Computed values

HSE run on Ga vacancy near the Si3N4 interface on both polar faces of Al0.25Ga0.75N, 5.8 Å deep in Al0.25Ga0.75N, measured from interface 1 (metal-polar (0001) face of Al0.25Ga0.75N against Si3N4), 4 N neighbours (remark: one site in one model; the defect moves or rebonds away from this site; this method missed its lab check) finished: thermodynamic charge transition level ε(+4/+3) referenced to the Al0.25Ga0.75N valence band maximum = 0.22 eV, trap level (+4/+3) below EC of Al0.25Ga0.75N = 3.51 eV, Et − Ev (+4/+3), a-Si3N4 = -0.61 eV, thermodynamic transition level (+4/+3), energy below the conduction band minimum of amorphous Si3N4 = 5.06 eV, thermodynamic charge transition level ε(+3/+2) referenced to the Al0.25Ga0.75N valence band maximum = 1.20 eV, trap level (+3/+2) below EC of Al0.25Ga0.75N = 2.52 eV